First-principles data

compound	space group	system	theory	result
Mo	-	-	r2SCAN	formation energy from the elements 0.00 eV atom⁻¹
SiHS	P64	no spin	r2SCAN	crystal density 1.33 g cm⁻³; crystal binding energy relative to isolated atoms 3.67 eV atom⁻¹
Co4H	P-3m1	-	r2SCAN	largest atomic magnetic moment 1.95 μ_B; saturation magnetization 1.79 T; magnitude of the spin polarisation of the Fermi-level density of states 65 %; energy gain of the FM state over the most stable alternative spin configuration 115 meV per magnetic atom
NdAlH6	R-3m	-	r2SCAN	V/N 9.2 Å^3/atom